Calculated properties

dielectric-dependent range-separated hybrid r2SCAN run on Se on W's site in free-standing monolayer 2H-WSe2 finished: ground-state charge for electron chemical potential at midgap = 0.00 e, maximum stable defect charge q_max = 1 e, stable charge state, min. = -1 e
HSE06 run on Mo_W + H adatom pair in a suspended 2H-WS2 monolayer finished: ground-state charge for electron chemical potential at midgap = 0.00 e, maximum stable defect charge q_max = 1 e, stable charge state, min. = -1 e
rev-vdW-DF2 run on Mo-site Ag in free-standing 2H-MoS2 single layer finished: ground-state charge for electron chemical potential at midgap = 0.00 e